formula; symmetry; theory; remark; MnCo2Sn–MnRu2Sn mixing energy (P4/mmm endmembers as reference) [meV/atom]
SnRuCoMn; No. 47; SCAN+rVV10; doubtful: it includes the strain energy of another functional's geometry; 24.61